crystal; space group; theory; result
AgMo2O7; P21, no. 4; r2SCAN+U; ρ 4.26 g/cc
Zr4NbSi4; Pnma, no. 62; r2SCAN; "ρ 5.88 g/cc; E_hull (compound itself excluded from the hull) -5 meV atom⁻¹; cohesive energy per atom 6.27 eV/atom; Fermi-level density of states 0.37 per eV per atom"
PdGaF7; Cmcm, no. 63; r2SCAN+rVV10; "ρ 4.30 g/cc; E_hull (compound itself excluded from the hull) 71 meV atom⁻¹; cohesive energy per atom 3.53 eV/atom"
PrAsS; Pnma, no. 62; r2SCAN+rVV10; "ρ 5.93 g/cc; E_hull (compound itself excluded from the hull) -99 meV atom⁻¹; Fermi-level density of states 0.01 per eV per atom"
TiGeSi; Cmcm, no. 63; r2SCAN; "ρ 5.43 g/cc; cohesive energy per atom 4.89 eV/atom; Fermi-level density of states 0.228 per eV per atom"
Y2TaO4(PO4); I-4m2, no. 119; r2SCAN; "ρ 5.36 g/cc; E_hull (compound itself excluded from the hull) 88 meV atom⁻¹; cohesive energy per atom 6.87 eV/atom"
Cu4Ga3BTe8; C2; r2SCAN+rVV10; "ρ 6.08 g/cc; E_hull (compound itself excluded from the hull) 57 meV atom⁻¹; cohesive energy per atom 3.42 eV/atom"
CdHfO3; Pnma, no. 62; r2SCAN; "ρ 9.05 g/cc; E_hull (compound itself excluded from the hull) 18 meV atom⁻¹; cohesive energy per atom 5.96 eV/atom"